Simulation summary

Crystal	Symmetry	System	Method	Mean lattice thermal conductivity at 600 K by the Boltzmann equation in r2SCAN, with one element's mass changed [W/(m K)]	Lattice thermal conductivity in its best direction at 600 K by the Boltzmann equation in r2SCAN, with one element's mass changed [W/(m K)]	Lattice thermal conductivity in its worst direction at 600 K by the Boltzmann equation in r2SCAN, with one element's mass changed [W/(m K)]	Ratio of the best direction's lattice thermal conductivity to the worst's at 600 K by the Boltzmann equation in r2SCAN, with one element's mass changed	Mean lattice thermal conductivity with one isotope of each element at 600 K by the Boltzmann equation in r2SCAN, with one element's mass changed [W/(m K)]	Mean width of the phonons, as a share of their frequency, at 600 K by the Boltzmann equation in r2SCAN, with one element's mass changed [%]
Lu4C3	I-43d	temperature: 600, mass of: C, mass: 56.0	Boltzmann equation in r2SCAN, with C's mass set to 56	1.62	1.62	1.62	1.00	1.63	3.8